According to r2SCAN+SOC, Cu4SnPb7 (P-43m) has a CuSn2–CuPb2 mixing energy (Fm-3m endmembers as reference) of 6.264 meV/atom.